Calculated properties

formula & symmetry & system & method & result \\
\hline
HfZrTi$_{2}$Si$_{8}$ & Pmm2 & Nb on the Zr site (NbZr), 1 in every 4 substituted & HSE06 hybrid DFT & density of states within about 0.4 eV of the Fermi level 0.235 states/eV per atom \\
LiIrGa2 & Fm-3m & Sn substituting for Ga, 1 in 16 & vdW-DF-C09 & density of states within about 0.4 eV of the Fermi level 0.408 states/eV per atom \\
TaWCo$_{9}$Cu & R3m & Zr on the Ta site (ZrTa), 1 in every 4 substituted & r2SCAN meta-GGA & density of states within about 0.4 eV of the Fermi level 0.758 states/eV per atom; spin polarisation near the Fermi level -61.71 %; net spin moment of the cell 39.73 μB; largest spin moment on one atom 1.648 μB \\
BaMg$_{2}$Ag$_{4}$Zn & R$\bar{3}$m & neutral antisite Mg on the Ba sublattice (MgBa), 32 atoms/cell & HSE06 hybrid DFT & density of states within about 0.4 eV of the Fermi level 0.341 states/eV per atom \\